Q: What does RPBE give for In diffusion along the Σ3(111)[1-10] symmetric tilt GB in fcc Cu (remark: the same calculation in r2SCAN missed its lab check)?
A: The energy of the substitutional In above the most stable state of In there is 0.00 eV and the energy of the pair of substitutional In and a vacancy on Cu sites above the most stable state of In there is 0.74 eV.

Task: estimate the DFT (r2SCAN) result for In diffusion along the Σ5 (210)[001] symmetric tilt grain boundary in fcc Rh (remark: this method missed its lab check).
Answer: energy of the substitutional In above the most stable state of In there 0.00 eV, energy of the pair of substitutional In and a vacancy on Rh sites above the most stable state of In there 0.46 eV and energy of the In interstitial or interstitialcy above the most stable state of In there 1.14 eV